Computed values

Compound	Space group	System	Method	Result
K2MgTe2	Ibam	-	PBEsol	hole mass (harmonic mean over directions) 1.566 m_e; shear modulus (Hill average) 6.96 GPa; Young's modulus (Hill average) 18.46 GPa; Poisson's ratio (Hill average) 0.326; longitudinal speed of sound in a polycrystal 2.891 km/s
CrGa2Se4	P-3m1	-	PBEsol	magnetic moment 0.54 μB per atom
CuAg2O	C2/m	-	r2SCAN	volume 13.7 Å³ per atom
In2AlPSb2	Cm	at 4 GPa	PET-OMat-S (machine-learned potential)	volume 28.5 Å³ per atom